First-principles data

At the harmonic transition-state theory on r²SCAN+rVV10//rev-vdW-DF2 level, the reaction Mo((CH3)3CN)2(N(CH3)2)2* → Mo((CH3)3CN)(N(CH3)2)2* + (CH3)3CN* on Mo(111) (remark: the same calculation in rev-vdW-DF2 missed its lab check on barriers) shows a log10 of the forward rate coefficient in s⁻¹ at 200 °C of 10.4, a log10 of the forward rate coefficient in s⁻¹ at 300 °C of 10.8, a log10 of the forward rate coefficient in s⁻¹ at 400 °C of 11.1, a 300 °C reverse rate constant per site at unit coverages, log10(k/s⁻¹) of -5.2 and a log10 of the reactive sticking probability at 300 °C of 0.0.

At the TASK level, an O vacancy near the interface of SiO<sub>2</sub> on polar GaN surfaces (SiO<sub>2</sub>/GaN interface #1 (Ga-polar, (0001)), 0.7 Å on the amorphous SiO<sub>2</sub> side, bonded to 2Ga+1Si) (remark: one site in one model; includes a wider rearrangement of the stack; the same calculation in HSE06 missed its lab check) shows a U_eff = E(q+1) + E(q−1) − 2E(q) at q = -1 of 0.83 eV.

According to r2SCAN, interstitial C in α-Al2O3 in R-3c (charge +4) (remark: such values missed their lab check; metastable, as the same atoms form a lower defect) has an initial-state chemical shift of the oxygen 1s binding energy, referenced to the perfect host, for the atom with the 3rd highest value among 4 distinct kinds located 3.1 Å from the centre of the defect of 1.42 eV, an initial-state ΔE<sub>B</sub>(O 1s) w.r.t. perfect crystal (one atom at r = 3.1 Å from defect center, 2nd highest value of 4 site types at this r) of 2.05 eV and an initial-state O 1s core-level binding-energy shift relative to the perfect crystal (single atom 3.1 Å from the defect center, highest value among 4 inequivalent sites at that distance) of 2.17 eV.

At the r2SCAN level, a Te-on-Ge substitution (TeGe) in ordered Ge<sub>0.25</sub>Si<sub>0.75</sub> in P-4m2, No. 115 (alloy with an ordered atomic arrangement) shows a shortest Te–Si bond length, q = 0 of 2.61 Å and an off-centre displacement of the Te atom at charge 0 of 0.13 Å.

At the HSE06 on r²SCAN geometries level, an O atom (bonded to 2 In and 1 Ga; 3.05 Å from the defect) at an O vacancy holding two H (charge 0; as two H on metals; the missing O was bonded to 2 In and 1 Ga; nearest metals Ga at 1.8 Å, In at 2.1 Å, In at 2.4 Å, Ga at 3.4 Å and Zn at 3.5 Å) in a-InGaZnO (In:Ga:Zn = 3:1:2) (remark: such values missed their lab check; a learned potential made the glass) shows an oxygen-17 quadrupolar coupling C_Q of 5.38 MHz.

According to r²SCAN ΔSCF on r²SCAN+rVV10 geometries, a C atom (in a molecule with no bond to the surface; bonded to 2 H, C and S) of intact adsorbed HexSH on low-cristobalite SiO<sub>2</sub> (101) facet terminated by single silanols at 4.9/nm² (surface coverage 0.61 nm⁻²) (remark: its lab check passed, but had no case like this) has a C 1s binding energy (referenced to the vacuum level of the adsorbate-free surface, calibrated to one measured line) of 290.82 eV.

At the r²SCAN+rVV10 level, Re substitutional at the W site of freestanding single-layer 2H-WSe<sub>2</sub> shows a lowest-energy charge state for a mid-gap Fermi level of 1 e.

According to LAK on r²SCAN geometries, an O atom (bonded to 1 Ga and 2 Zn; 3.66 Å from the defect) at an O vacancy (charge 0; the missing O was bonded to 1 Ga and 2 Zn; nearest metals Zn at 1.3 Å, Ga at 1.8 Å, Zn at 2.8 Å, Ga at 3.0 Å and Zn at 3.1 Å) in amorphous Ga-Zn mixed oxide with a molar Ga-to-Zn ratio of 2:1 (remark: such values missed their lab check; a learned potential made the glass; includes a lasting rearrangement of the glass) has an oxygen-17 quadrupolar coupling C_Q of 5.35 MHz.

At the rev-vdW-DF2 level, the reaction W((CH3)3CN)2(N(CH3)2)* → W((CH3)3CN)2* + N(CH3)2* on Si-terminated tetragonal WSi2(112) (remark: this method missed its lab check; the barrier may be too low, as DFT didn't follow the whole path) shows an E<sub>TS</sub> − E<sub>IS</sub>, with the adsorbed reactant as initial state of 0.32 eV.

At the r2SCAN level, an O atom (bonded to 2 In and 1 Ga; 2.80 Å from the defect) at interstitial H (charge +1; as a hydroxyl; nearest metals Zn at 2.4 Å, In at 2.6 Å, Zn at 2.6 Å, Zn at 2.8 Å and In at 2.9 Å) in reduced-density amorphous InGaZnO<sub>4</sub> (ρ = 5.24 g cm⁻³) (remark: such values missed their lab check; a learned potential made the glass) shows an oxygen-17 quadrupolar coupling C_Q of 5.54 MHz and a η (EFG) of 0.44.

At the PBE0-D3(BJ)//ωB97X-D3(BJ) level, the gas-phase ion-pair formation e⁻ + MgH(tBu) → Mg(tBu)⁺ + H⁻ + e⁻ (remark: not checked against measurements) shows a thermodynamic threshold energy at 0 K of 8.33 eV.

At the r²SCAN+rVV10 level, polar orthorhombic (Pca21) ZrO<sub>2</sub> with Y on 6.25% of the cation sites and Ta on 6.25% of the cation sites (fully relaxed (zero stress), one Zr<sub>28</sub>Y<sub>2</sub>Ta<sub>2</sub>O<sub>64</sub> SQS realization, single ferroelectric domain, Voigt axes 1 ∥ long lattice vector and 3 ∥ P counted from fluorite) shows a frozen-ion piezoelectric stress coefficient e33 of 0.65 C m⁻², an ion-relaxation contribution to e33 of -2.35 C m⁻² and a C33 (clamped-ion) of 423 GPa.

According to PBEsol (partly with r²SCAN force constants) + T-matrix and Boltzmann transport, a Se-on-O substitution (SeO) in beta-gallia in C2/m, No. 12 (1×10²⁰ cm⁻³ neutral defects on three-coordinate oxygen sites bonded to two octahedral gallium atoms) (remark: the same calculation in r2SCAN missed its lab check; the longest shear waves are probably too slow) has a mean phonon-defect scattering rate at 1 THz (mass perturbation only) of 0.078 ns⁻¹.

According to r²SCAN+rVV10, wurtzite GaN with Sc on 8.33% of the cation sites ((0001) film at +1% biaxial strain, one quasi-random Ga44Sc4N48 cell, uniform polarization reversal through the layered hexagonal structure) (remark: not checked against measurements) has a barrier height for polarization switching of 462.5 meV per formula unit and an energy offset of the reversed-polarization state from the starting state, without dopant migration of 0.0 meV per formula unit.

At the r²SCAN ΔSCF on HSE06+D3(BJ) geometries level, a Hf atom (bonded to 6 O at 1.96 to 2.34 Å; 2.2 Å into the amorphous HfO2 from the interface) in a stack of amorphous HfO2 on monolayer WS2 (remark: atoms' shifts narrowly missed their lab check; one small model of the interface; the frozen core made Hf's shifts 21% too large in test molecules) shows a Hf 4f core-level shift with respect to the mean binding energy in the a-HfO<sub>2</sub> interior of -0.22 eV.

At the HISS level, the vacancy–F complex (VO–FO) in monoclinic hafnium dioxide (4-fold Hf-coordinated O site (mean distance 2.20 Å) and 3-fold Hf-coordinated O site (mean distance 2.08 Å), total magnetic moment 1 μB for q = 0 and 0 μB for q = -1) (remark: the host also self-traps holes; such values missed their lab check) shows an emission bandwidth at 0 K for hole capture by a center of charge -1 of 0.47 eV.

According to optB88-vdW on rev-vdW-DF2 geometries, an ordered monolayer of the carboxylic acid C13H10O2 (R-COOH → RCOO* + ½ H2, R = biphenyl-4-yl) on bare Ru(0001) substrate (remark: this kind of calculation missed its lab check) has a coverage Γ of lowest E per molecule (tested at 3.17, 3.97 and 4.54) of 4.54 molecules/nm².

At the r²SCAN+rVV10 level, atomic hydrogen on the bare RuAl(110) surface (coverage of 1.00 nm⁻²) shows a minimum H-Ru distance between adsorbate H and surface Ru of 1.80 Å.

According to B2GP-PLYP-D3(BJ)//ωB97X-D3(BJ), the gas-phase dipolar dissociation e⁻ + Rh(SiH<sub>3</sub>)(CO)<sub>3</sub> → Rh(CO)<sub>3</sub>⁻ + SiH<sub>3</sub>⁺ + e⁻ (remark: not checked against measurements) has a thermodynamic threshold energy at 0 K of 8.27 eV.

According to ωB97M-V/SMD//B3LYP-D4, the aqueous cleavage of the Si-O bond of Si(OH)2-O in the ring Si(OH)2O(SiH2O)3 (a cluster model of SiO2) by HF with H3O⁺ (3 additional explicit water molecules, 1 M preassociated etchant, associative pathway) (remark: this method missed its lab check) has a gas-phase electronic term ΔE‡_gas of the Gibbs energy of activation at 25 °C of -27.9 kJ/mol, a continuum solvation correction ΔΔG_solv to the free-energy barrier at 25 °C of 10.5 kJ/mol, a ZPE correction to the activation free energy at 25 °C of 16.3 kJ/mol, a ΔH‡_thermal (25 °C, excl. ZPE) of -2.3 kJ/mol and an entropic barrier −TΔS‡ at 25 °C of 62.6 kJ/mol.

At the PBE0-D3(BJ)/SMD//B3LYP-D4 level, the reaction of the SiO<sub>2</sub> model cluster Si(OH)<sub>3</sub>-OSi(OH)<sub>3</sub> with HF<sub>2</sub>⁻ and NH<sub>4</sub>⁺ in water that breaks the Si–O bond (3 additional explicit water molecules, 1 M preassociated etchant, alternative associative pathway, not the lowest path found) (remark: this method missed its lab check) shows a largest free energy barrier at 25 °C measured from the reactants or any preceding minimum of 50.7 kJ/mol.

At the a collision-limit estimate on ωB97M-V//PBE0-D3(BJ) level, the gas-phase reaction AlMe2(dmp) → AlMe2 + dmp (dmp: 3-dimethylaminopropyl) (remark: not checked against measurements) shows an upper-bound log10 k(p→∞) at 200 °C, with k in s⁻¹ of -27.3, an upper-bound log10 k(p→∞) at 300 °C, with k in s⁻¹ of -18.9 and an upper-bound log10 k(p→∞) at 400 °C, with k in s⁻¹ of -13.0.

At the HSE06-D3//r²SCAN+rVV10 level, 1,3-dimethylimidazol-2-ylidene adsorbed on Si(100)-(2×1), with one OH and one H on each dimer, and every OH on the same side of the row (coverage 0.85 per nm², reacted: C5H9N2 (with H from the surface, unbound)) (remark: not checked against measurements; other products may be lower) shows a reactive adsorption energy relative to the gas-phase molecule (negative = exothermic) of -1.22 eV.

At the HSE06 on r²SCAN+rVV10 geometries level, non-polar orthorhombic (Pbcn) HfO2 with Sr on 3.12% of the cation sites and compensating vacancies on 1.56% of the O sites (clamped to the polar phase's (001) plane at -1% biaxial strain, in its own lowest orientation, one quasi-random Hf31SrO63 cell) (remark: not checked against measurements) shows a highest occupied level relative to that of the polar Pca2_1 film, aligned at the anions of -0.24 eV and a conduction band edge relative to that of the polar Pca21 film, with levels aligned at the anions of -0.20 eV.

According to HSE06, HfCo2Si2 in I4/mmm (r2SCAN structure) has a ⟨v<sub>F</sub>⟩ of 6.82 ×10⁵ m/s.

According to r2SCAN, a Ga atom (bonded to 4 O; 3.80 Å from the defect) at an O vacancy holding one H (charge -1; as H on metal; the missing O was bonded to 1 In, 2 Ga and 1 Zn; nearest metals Zn at 1.5 Å, Ga at 1.8 Å, Ga at 2.1 Å, Zn at 2.6 Å and In at 3.6 Å) in amorphous In-Ga-Zn oxide (In:Ga:Zn = 2:3:1) (remark: not checked against measurements; a learned potential made the glass; metals trap two of the electrons, and in HSE06 such forms are almost never as stable as charge +1; without the cell's charged background, about 0.2 eV higher per unit of positive charge; with the core hole its sign may differ) has an initial-state gallium 1s core-electron binding energy minus its mean value in the film without defects of 0.32 eV and a defect-induced initial-state shift in the Ga 1s binding energy of the same atom of 0.24 eV.

At the r²SCAN+rVV10 level, a neutral Si atom on Ga's site in clean GaN(10-10) (ε<sub>∥</sub> = −3.0%) (periodic surface cell, 1.24 nm²) (remark: this method missed its lab check; includes a rearrangement of the surface; the reference has a trapped carrier, so it depends on that one's depth) shows a segregation energy, 6th atomic layer → first (top) atomic layer (negative = favourable) of -0.22 eV, a segregation energy from the sixth atomic layer to the second atomic layer, negative if favourable of -1.27 eV, an E(layer 3) − E(layer 6) of -0.31 eV and a segregation energy from layer 6 to layer 4, negative if favorable of -0.36 eV.

According to HSE06 on r²SCAN geometries, an O atom (bonded to 3 Ga at 1.85 to 2.05 Å) in amorphous In-Ga-Zn oxide (In:Ga:Zn = 2:2:1) (defect-free, quenched sample 3) (remark: such values missed their lab check; a learned potential made the glass) has an oxygen-17 quadrupolar coupling C_Q of 5.64 MHz.

According to r²SCAN-D4//ωB97X-D3(BJ), the gas-phase dissociative ionization e⁻ + MoCpCl(CO)3 → MoCp(CO)3 + Cl⁺ + 2 e⁻ (remark: not checked against measurements) has a thermodynamic threshold energy at 0 K of 16.12 eV.

According to TASK on r²SCAN geometries, GaN (P63mc) with Si on 6.25% of the N sites (2.7×10²¹ cm⁻³) (periodic array of neutral dopants, at the undoped r2SCAN lattice, no spin-orbit coupling) (remark: not checked against measurements; the valence band edge is ill-defined) has a calculated mean energy of the third-lowest majority-spin impurity band in the gap (above the valence band edge) of 1.28 eV, a calculated bottom of the third-lowest majority-spin impurity band in the gap (above the valence band edge) of 0.66 eV, a calculated top of the third-lowest majority-spin impurity band in the gap (above the valence band edge) of 1.84 eV, a filling of the third-lowest majority-spin impurity band in the gap of 81 %, a share on Si of the third-lowest majority-spin impurity band in the gap of 25 % and a share on Si's neighbors of the third-lowest majority-spin impurity band in the gap of 32 %.

At the scalar-relativistic r²SCAN level, a pair of neutral He and Bi atoms in vacuum (spin-polarized (unrestricted), lowest state found) shows a N<sub>α</sub> − N<sub>β</sub> at R = 0.8 Å of 1, a N<sub>α</sub> − N<sub>β</sub> at R = 0.9 Å of 1, a N<sub>α</sub> − N<sub>β</sub> at R = 1 Å of 1, a N<sub>α</sub> − N<sub>β</sub> at R = 1.1 Å of 1, a N<sub>α</sub> − N<sub>β</sub> at R = 1.2 Å of 1 and a N<sub>α</sub> − N<sub>β</sub> at R = 1.3 Å of 1.

At the r²SCAN-D4//ωB97X-D3(BJ) level, the gas-phase dissociative ionization e⁻ + As(SiH3)3 → As(SiH3)2⁺ (rearranged) + SiH3 + 2 e⁻ (remark: not checked against measurements) shows a thermodynamic threshold energy at 0 K of 10.74 eV.